CoLaC(010) surface in P21/c, t_film = 6.2 Å; HSE12s+SOC (remark: doubtful: it includes the strain energy of another functional's geometry); specific surface energy: 1.14 J m⁻²
1T-NbS2, ruthenium substitutional on niobium, on 1 of 9 sublattice sites; r2SCAN (remark: doubtful: it includes the strain energy of another functional's geometry); substitution energy E_sub: 1.71 eV
Sc5SbTe5 in P-1, neutral tellurium vacancy (site 3 of 3), 33-atom simulation cell; MS-B86bl; N(E) within ~0.4 eV of E_F: 0.472 states/eV per atom
AlAgY in P-62m; vdW-DF3-opt2; N(E) within ~0.2 eV of E_F: 0.633 states/eV per atom
Sb6S2Se3Te4 in P1, neutral selenium vacancy (site 2 of 3), 30-atom simulation cell; LDA; computed widest DOS gap near the Fermi level E_F: 0.322 eV; computed highest occupied to lowest unoccupied eigenvalue gap: 0.322 eV
D022 Ga3Hf, indium substitutional on gallium (site 2 of 2), on 1 of 27 sublattice sites; PBEsol; N(E) within ~0.4 eV of E_F: 0.276 states/eV per atom
Ga2Pt2Ba, (100)-oriented slab, approx. thickness 9 Å, Al instead of the outermost Ga; r2SCAN; electron work function: 3.41 eV
ordered K0.6Na0.4I(010) surface in Immm, t_film = 13.7 Å; HSE06; computed band gap: 4.79 eV
BiInAu4Sb2 in I4/mmm; r2SCAN+SOC; N(E) within ~0.4 eV of E_F: 0.461 states/eV per atom
MnCu2SiSe4 in I-42m, neutral copper vacancy, 32-atom simulation cell; r2SCAN+rVV10; computed widest DOS gap near the Fermi level E_F: 0.923 eV; computed highest occupied to lowest unoccupied eigenvalue gap: 0.000 eV
AuCuV10 in C2/m; PET-OMAD-S (machine-learned potential); polycrystalline shear wave velocity: 2.773 km/s; Debye temperature from elastic constants: 393.2 K
GaAl7In2Au6Ca4 in I-42m; r2SCAN; volume per atom: 20.8 Å^3/atom
IrRhZn4Si2, (11-20) film, about 8 Å thick, with Ru for the outermost Ir; HISS; electron work function: 4.91 eV
ZrMgNa2Se4 in P2/m; Hartree-Fock; computed band gap: 7.56 eV
YMg3Ca2 in P4/mmm; r2SCAN; cell length a: 3.911 Å; unit-cell parameter c: 11.78 Å; density: 2.230 g/cm3; mean nearest-neighbour distance: 3.374 Å; closest atom–atom distance: 3.321 Å
Cd3ZnS3Te in R3m; PBEsol (remark: doubtful); static dielectric constant: 11.0